First-principles data

ordered Ti$_2$In$_{0.5}$Ga$_{2.5}$ in P4/m was studied in r2SCAN meta-GGA, where its Im ε$_{inter}$ at ħω = 0.5 eV equals 59, its Im ε$_{inter}$ at ħω = 0.75 eV equals 35, its Im ε$_{inter}$ at ħω = 1 eV equals 27, its Im ε$_{inter}$ at ħω = 1.25 eV equals 28, its Im ε$_{inter}$ at ħω = 1.5 eV equals 24 and its Im ε$_{inter}$ at ħω = 2 eV equals 19.

Within r2SCAN meta-GGA, La$_2$NbN$_3$ in C2/c is found to have a N 2p PDOS per atom integrated over occupied states of 4.0 and a centre of gravity of the occupied N 2p states with respect to the Fermi energy of -3.81 eV.

Y$_5$ZrSb$_6$ in C2/m was studied in r2SCAN+rVV10, where its electric field gradient (EFG) V$_{zz}$ at zirconium nuclei equals 0.29 ×10²¹ V/m², its electric field gradient asymmetry η at the zirconium nucleus equals 0.13, its magnitude of e²qQ/h at the Zr site equals 1.22 MHz and its maximum zirconium nuclear quadrupole resonance (NQR) frequency equals 0.364 MHz.

Within r2SCAN meta-GGA, Ag$_2$ScO$_4$ in C2/c is found to have an E$_{hull}$ of 98 meV/atom, an E$_{coh}$ of 4.40 eV/atom and a density ρ of 6.67 g/cm³.

Within r2SCAN meta-GGA, ZrNiRhAu in Pmmm is found to have a real part of the dielectric function at 633 nm of 16 and a dielectric loss factor ε″ at 633 nm wavelength of 46.

Within r2SCAN+U, Ti$_8$O$_{13}$ in R-3 is found to have an incompressibility of 162 GPa.

Within r2SCAN meta-GGA, Y$_2$ScMg$_8$ in C2/m is found to have a stiffness matrix element C$_{44}$ of 34.6 GPa, a stiffness matrix element C$_{55}$ of 11.7 GPa, a stiffness matrix element C$_{66}$ of 30.6 GPa, a stiffness matrix element C$_{15}$ of -19.7 GPa, a stiffness matrix element C$_{25}$ of 5.4 GPa and a stiffness matrix element C$_{35}$ of 16.3 GPa.

AuInSnSe$_3$ in Cmcm was studied in r2SCAN+rVV10, where its Au–Se nearest-neighbor distance equals 2.47 Å, its In–Se nearest-neighbor distance equals 2.74 Å and its Sn–Se nearest-neighbor distance equals 2.79 Å.

Ti3Rh in Pm-3n was studied in r2SCAN meta-GGA, where its unscreened intraband plasma energy equals 3.24 eV, its lowest-energy plasmon equals 10.28 eV, its plasmonic quality factor −ε$_1$/ε$_2$ at 633 nm equals 0.48, its absorptance averaged over the solar spectrum in the opaque limit equals 36 %, its visible light transmittance of a 10 nm film equals 21 % and its interband ε$_2$ averaged over 800–2500 nm equals 57.

tetragonal DyPd2Ge2 in I4/mmm was studied in r2SCAN meta-GGA, where its ρλ figure of merit along the worst transport axis equals 15.2 ×10⁻¹⁶ Ω m².

Within r2SCAN meta-GGA, MgPtAl$_2$ in Cmcm is found to have an electric field gradient (EFG) V$_{zz}$ at magnesium nuclei of 2.56 ×10²¹ V/m², an electric field gradient asymmetry η at the magnesium nucleus of 0.99, a magnitude of e²qQ/h at the Mg site of 12.3 MHz, a maximum magnesium nuclear quadrupole resonance (NQR) frequency of 3.27 MHz, an electric field gradient (EFG) V$_{zz}$ at aluminum nuclei of 1.55 ×10²¹ V/m² and an electric field gradient asymmetry η at the aluminum nucleus of 0.12.

Within r2SCAN meta-GGA, Li2PuAsN in I4/mcm is found to have a ⟨q$_{Bader}$⟩(Li) of 0.87 e, a ⟨q$_{Bader}$⟩(Pu) of 1.70 e, a ⟨q$_{Bader}$⟩(As) of -1.77 e and a ⟨q$_{Bader}$⟩(N) of -1.68 e.

Within r2SCAN+U, BaVMoO$_6$ in C2 is found to have a magnitude of e²qQ/h at the V site of 5.37 MHz, a maximum vanadium nuclear quadrupole resonance (NQR) frequency of 1.10 MHz, an electric field gradient (EFG) V$_{zz}$ at molybdenum nuclei of -11.0 ×10²¹ V/m², an electric field gradient asymmetry η at the molybdenum nucleus of 0.16, a magnitude of e²qQ/h at the Mo site of 5.83 MHz and a maximum molybdenum nuclear quadrupole resonance (NQR) frequency of 1.74 MHz.

Within r2SCAN+U, Cu$_2$CoB$_2$O$_6$ in P2$_1$/c is found to have a stiffness matrix element C$_{11}$ of 115 GPa, a stiffness matrix element C$_{12}$ of 79.0 GPa, a stiffness matrix element C$_{13}$ of 93.4 GPa, a stiffness matrix element C$_{22}$ of 291 GPa, a stiffness matrix element C$_{23}$ of 118 GPa and a stiffness matrix element C$_{33}$ of 229 GPa.

Within r2SCAN meta-GGA, CaFe$_5$As$_3$ in P2$_1$/m is found to have an interband ε$_2$ averaged over 800–2500 nm of 26.

Np$_2$Ir$_3$Zn in R-3m was studied in r2SCAN meta-GGA, where its Zn 3d PDOS per atom integrated over occupied states equals 9.9 and its centre of gravity of the occupied Zn 3d states with respect to the Fermi energy equals -7.39 eV.